Calculated properties

With r2SCAN+rVV10, we obtain for C14H14CuN2O6 (space group P-1) a N 2p PDOS per atom integrated over occupied states of 3.4, an occupied N 2p band centre relative to the VBM of -5.63 eV, a H 1s PDOS per atom integrated over occupied states of 0.6, an occupied H 1s band centre relative to the VBM of -6.58 eV, a Cu 3d PDOS per atom integrated over occupied states of 9.3 and an occupied Cu 3d band centre relative to the VBM of -2.40 eV.

Calculations on Ag8 S6 V1 (space group Pmn2_1) with r²SCAN yield an Ag 4d PDOS per atom integrated over occupied states of 9.8, a DOS-weighted average of E − E_F over occupied Ag 4d states of -4.15 eV, a V 3d PDOS per atom integrated over occupied states of 3.7, a DOS-weighted average of E − E_F over occupied V 3d states of -2.64 eV, a S 3p PDOS per atom integrated over occupied states of 4.8 and a DOS-weighted average of E − E_F over occupied S 3p states of -3.63 eV.

Calculations on C12H17Cl2N2O3Re (space group P1) with r2SCAN+rVV10 yield a C 2p PDOS per atom integrated over occupied states of 2.7, an occupied C 2p band centre relative to the VBM of -5.54 eV, an O 2p PDOS per atom integrated over occupied states of 4.6, an occupied O 2p band centre relative to the VBM of -4.69 eV, a Cl 3p PDOS per atom integrated over occupied states of 5.5 and an occupied Cl 3p band centre relative to the VBM of -3.09 eV.

With r²SCAN, we obtain for Y3MgCu2AgIn2 (space group Amm2) an In 5s PDOS per atom integrated over occupied states of 1.2, a DOS-weighted average of E − E_F over occupied In 5s states of -5.87 eV, an In 5p PDOS per atom integrated over occupied states of 2.7 and a DOS-weighted average of E − E_F over occupied In 5p states of -2.30 eV.

Calculations on KGaThBr6 (space group P-31c) with r2SCAN+rVV10 yield a Th 5f PDOS per atom integrated over occupied states of 0.6, an occupied Th 5f band centre relative to the VBM of -1.66 eV, a Br 4p PDOS per atom integrated over occupied states of 5.3 and an occupied Br 4p band centre relative to the VBM of -1.99 eV.

With r²SCAN, we obtain for Au7 Ga4 La3 (space group C2/m) a La 5d PDOS per atom integrated over occupied states of 2.2, a DOS-weighted average of E − E_F over occupied La 5d states of -2.92 eV, a La 4f PDOS per atom integrated over occupied states of 0.2, a DOS-weighted average of E − E_F over occupied La 4f states of -2.21 eV, an Au 5d PDOS per atom integrated over occupied states of 9.6 and a DOS-weighted average of E − E_F over occupied Au 5d states of -4.94 eV.

Calculations on C6H10Br2N2 (space group P21/c) with r2SCAN+rVV10 yield a C 2p PDOS per atom integrated over occupied states of 2.8, an occupied C 2p band centre relative to the VBM of -4.69 eV, a H 1s PDOS per atom integrated over occupied states of 0.6, an occupied H 1s band centre relative to the VBM of -6.60 eV, a N 2p PDOS per atom integrated over occupied states of 3.9 and an occupied N 2p band centre relative to the VBM of -7.85 eV.

Calculations on Cs3 O8 P2 Tm1 (space group P-3m1) with r²SCAN yield a Cs 5p PDOS per atom integrated over occupied states of 5.9, an occupied Cs 5p band centre relative to the VBM of -6.68 eV, a Tm 5d PDOS per atom integrated over occupied states of 1.3, an occupied Tm 5d band centre relative to the VBM of -3.65 eV, a P 3p PDOS per atom integrated over occupied states of 1.1 and an occupied P 3p band centre relative to the VBM of -4.68 eV.

With r2SCAN+rVV10, we obtain for C10H12ClNO2 (space group P-1) a C 2p PDOS per atom integrated over occupied states of 2.7, an occupied C 2p band centre relative to the VBM of -5.75 eV, a H 1s PDOS per atom integrated over occupied states of 0.7, an occupied H 1s band centre relative to the VBM of -6.30 eV, an O 2p PDOS per atom integrated over occupied states of 4.5 and an occupied O 2p band centre relative to the VBM of -5.12 eV.

With r²SCAN, we obtain for La2 S5 Sc1 Zn1 (space group Cmc2_1) a La 5d PDOS per atom integrated over occupied states of 1.8, a La 4f PDOS per atom integrated over occupied states of 0.2, a DOS-weighted average of E − E_F over occupied La 4f states of -3.40 eV, a Zn 3d PDOS per atom integrated over occupied states of 10, a DOS-weighted average of E − E_F over occupied Zn 3d states of -8.73 eV and a Sc 3d PDOS per atom integrated over occupied states of 1.7.

Calculations on La3 Mg2 Sb6 (space group C2/m) with r2SCAN+rVV10 yield a La 5d PDOS per atom integrated over occupied states of 2.1, a La 4f PDOS per atom integrated over occupied states of 0.2, a DOS-weighted average of E − E_F over occupied La 4f states of -1.67 eV, a Sb 5s PDOS per atom integrated over occupied states of 1.6, a DOS-weighted average of E − E_F over occupied Sb 5s states of -9.28 eV and a Sb 5p PDOS per atom integrated over occupied states of 3.8.

With r²SCAN, we obtain for Fe1 Ga1 U1 (space group P-62m) a U 6d PDOS per atom integrated over occupied states of 3.0, a DOS-weighted average of E − E_F over occupied U 6d states of -2.58 eV, a U 5f PDOS per atom integrated over occupied states of 2.9, a DOS-weighted average of E − E_F over occupied U 5f states of -0.74 eV, a Fe 3d PDOS per atom integrated over occupied states of 6.7 and a DOS-weighted average of E − E_F over occupied Fe 3d states of -2.31 eV.

Calculations on La2 O2 Sb3 Sr4 (space group I4/mmm) with r2SCAN+rVV10 yield a Sb 5p PDOS per atom integrated over occupied states of 4.5, a DOS-weighted average of E − E_F over occupied Sb 5p states of -2.73 eV, an O 2p PDOS per atom integrated over occupied states of 5.1 and a DOS-weighted average of E − E_F over occupied O 2p states of -5.10 eV.

With r²SCAN, we obtain for ε-Cu3Sn (space group Cmcm) a Cu 3d PDOS per atom integrated over occupied states of 9.8, a DOS-weighted average of E − E_F over occupied Cu 3d states of -3.34 eV, a Sn 5s PDOS per atom integrated over occupied states of 1.5, a DOS-weighted average of E − E_F over occupied Sn 5s states of -8.08 eV, a Sn 5p PDOS per atom integrated over occupied states of 3.4 and a DOS-weighted average of E − E_F over occupied Sn 5p states of -4.00 eV.

Calculations on Ca1 Ge2 N4 Yb1 (space group I-4) with r²SCAN yield a Ge 4p PDOS per atom integrated over occupied states of 1.3, an occupied Ge 4p band centre relative to the VBM of -6.80 eV, a N 2p PDOS per atom integrated over occupied states of 4.4 and an occupied N 2p band centre relative to the VBM of -5.27 eV.

Calculations on B5 Ni12 Sn1 (space group Immm) with r²SCAN yield a Ni 3d PDOS per atom integrated over occupied states of 8.8, a DOS-weighted average of E − E_F over occupied Ni 3d states of -2.27 eV, a Sn 5s PDOS per atom integrated over occupied states of 1.4, a DOS-weighted average of E − E_F over occupied Sn 5s states of -9.27 eV, a Sn 5p PDOS per atom integrated over occupied states of 3.1 and a DOS-weighted average of E − E_F over occupied Sn 5p states of -4.78 eV.

Calculations on C2 Cr4 Ge1 S1 (space group P-6m2) with r²SCAN yield a Cr 3d PDOS per atom integrated over occupied states of 4.9, a DOS-weighted average of E − E_F over occupied Cr 3d states of -2.82 eV, a Ge 4s PDOS per atom integrated over occupied states of 1.5, a DOS-weighted average of E − E_F over occupied Ge 4s states of -8.79 eV, a Ge 4p PDOS per atom integrated over occupied states of 2.8 and a DOS-weighted average of E − E_F over occupied Ge 4p states of -3.37 eV.

Calculations on La6CoIn2N (space group P-1) with r²SCAN yield an In 5s PDOS per atom integrated over occupied states of 1.3, a DOS-weighted average of E − E_F over occupied In 5s states of -5.04 eV, an In 5p PDOS per atom integrated over occupied states of 2.3, a DOS-weighted average of E − E_F over occupied In 5p states of -1.04 eV, a N 2p PDOS per atom integrated over occupied states of 3.9 and a DOS-weighted average of E − E_F over occupied N 2p states of -3.36 eV.

With r2SCAN+rVV10, we obtain for Br5 Mg1 Na1 Tl2 (space group Cmc2_1) a Tl 6s PDOS per atom integrated over occupied states of 1.9, an occupied Tl 6s band centre relative to the VBM of -3.57 eV, a Tl 6p PDOS per atom integrated over occupied states of 0.8, a Br 4p PDOS per atom integrated over occupied states of 5.6 and an occupied Br 4p band centre relative to the VBM of -1.89 eV.

Calculations on C14H11BrO2S (space group P2_1) with r2SCAN+rVV10 yield a C 2p PDOS per atom integrated over occupied states of 2.8, an occupied C 2p band centre relative to the VBM of -5.07 eV, a H 1s PDOS per atom integrated over occupied states of 0.7, an occupied H 1s band centre relative to the VBM of -5.99 eV, an O 2p PDOS per atom integrated over occupied states of 4.4 and an occupied O 2p band centre relative to the VBM of -3.88 eV.

With r²SCAN, we obtain for Li2 Mg1 O20 Ti9 (space group Pm) a Ti 3d PDOS per atom integrated over occupied states of 1.9, an occupied Ti 3d band centre relative to the VBM of -3.03 eV, an O 2p PDOS per atom integrated over occupied states of 4.9 and an occupied O 2p band centre relative to the VBM of -2.20 eV.

With r²SCAN, we obtain for MgSc3Hf2N6 (space group C2/m) a Sc 3d PDOS per atom integrated over occupied states of 1.5, a DOS-weighted average of E − E_F over occupied Sc 3d states of -4.11 eV, a Hf 5d PDOS per atom integrated over occupied states of 2.1, a DOS-weighted average of E − E_F over occupied Hf 5d states of -4.82 eV, a N 2p PDOS per atom integrated over occupied states of 4.3 and a DOS-weighted average of E − E_F over occupied N 2p states of -4.30 eV.

With r²SCAN, we obtain for Ce3 N6 Nd1 Pr2 (space group C2/m) a Ce 5d PDOS per atom integrated over occupied states of 1.6, a DOS-weighted average of E − E_F over occupied Ce 5d states of -2.87 eV, a Ce 4f PDOS per atom integrated over occupied states of 1.0, a DOS-weighted average of E − E_F over occupied Ce 4f states of -1.13 eV, a Pr 5d PDOS per atom integrated over occupied states of 1.6 and a DOS-weighted average of E − E_F over occupied Pr 5d states of -2.57 eV.

Calculations on Sr2Pd3In5 (space group Cmc21) with r²SCAN yield a Pd 4d PDOS per atom integrated over occupied states of 9.4, a DOS-weighted average of E − E_F over occupied Pd 4d states of -3.01 eV, an In 5s PDOS per atom integrated over occupied states of 1.3, a DOS-weighted average of E − E_F over occupied In 5s states of -5.41 eV, an In 5p PDOS per atom integrated over occupied states of 2.1 and a DOS-weighted average of E − E_F over occupied In 5p states of -2.53 eV.

Calculations on Al1 Pd1 Y1 (space group P2_1/m) with r²SCAN yield an Y 4d PDOS per atom integrated over occupied states of 2.0, a DOS-weighted average of E − E_F over occupied Y 4d states of -2.35 eV, a Pd 4d PDOS per atom integrated over occupied states of 9.3, a DOS-weighted average of E − E_F over occupied Pd 4d states of -3.79 eV, an Al 3p PDOS per atom integrated over occupied states of 2.3 and a DOS-weighted average of E − E_F over occupied Al 3p states of -2.68 eV.

Calculations on Ca2 Pt1 Rh1 Zn1 (space group Imm2) with r²SCAN yield a Rh 4d PDOS per atom integrated over occupied states of 8.9, a DOS-weighted average of E − E_F over occupied Rh 4d states of -1.85 eV, a Pt 5d PDOS per atom integrated over occupied states of 9.4, a DOS-weighted average of E − E_F over occupied Pt 5d states of -3.11 eV, a Zn 3d PDOS per atom integrated over occupied states of 10 and a DOS-weighted average of E − E_F over occupied Zn 3d states of -7.14 eV.

With r²SCAN, we obtain for As4 Au1 (space group P2_1/c) an Au 5d PDOS per atom integrated over occupied states of 9.5, a DOS-weighted average of E − E_F over occupied Au 5d states of -4.80 eV, an As 4s PDOS per atom integrated over occupied states of 1.8, a DOS-weighted average of E − E_F over occupied As 4s states of -11.24 eV, an As 4p PDOS per atom integrated over occupied states of 3.3 and a DOS-weighted average of E − E_F over occupied As 4p states of -4.06 eV.

With r²SCAN, we obtain for B4 Mg1 Nb1 (space group P6/mmm) a Nb 4d PDOS per atom integrated over occupied states of 4.0, a DOS-weighted average of E − E_F over occupied Nb 4d states of -4.02 eV, a B 2p PDOS per atom integrated over occupied states of 2.7 and a DOS-weighted average of E − E_F over occupied B 2p states of -4.92 eV.

Calculations on C17H13F3N2O3S (space group P-1) with r2SCAN+rVV10 yield a C 2p PDOS per atom integrated over occupied states of 2.7, an occupied C 2p band centre relative to the VBM of -4.48 eV, a H 1s PDOS per atom integrated over occupied states of 0.7, an occupied H 1s band centre relative to the VBM of -5.54 eV, an O 2p PDOS per atom integrated over occupied states of 4.8 and an occupied O 2p band centre relative to the VBM of -2.82 eV.

With r²SCAN, we obtain for In11 La3 Pt1 (space group P4/mmm) an In 5s PDOS per atom integrated over occupied states of 1.1, a DOS-weighted average of E − E_F over occupied In 5s states of -5.36 eV, an In 5p PDOS per atom integrated over occupied states of 1.8 and a DOS-weighted average of E − E_F over occupied In 5p states of -2.83 eV.

With r²SCAN, we obtain for Ag7Te2Se2 (space group Cm) a Se 4p PDOS per atom integrated over occupied states of 4.8 and a DOS-weighted average of E − E_F over occupied Se 4p states of -2.96 eV.

Calculations on O9 Sr4 Ta2 (space group P2_1/c) with r²SCAN yield a Ta 5d PDOS per atom integrated over occupied states of 2.4, an occupied Ta 5d band centre relative to the VBM of -3.12 eV, an O 2p PDOS per atom integrated over occupied states of 5.1 and an occupied O 2p band centre relative to the VBM of -1.67 eV.